DFT-PBEsol run on Zr2Pb (I4/mcm) finished: formation energy = -0.20 eV per atom